DFT results

Formula	Theory	Smallest bond length between C of the adsorbate and Rh of the surface [angstrom]	Maximum C–C bond distance in the adsorbate [angstrom]
Rh(211) with adsorbed CH$_{2}$CHCHCH$_{2}$	rev-vdW-DF2	2.10	1.44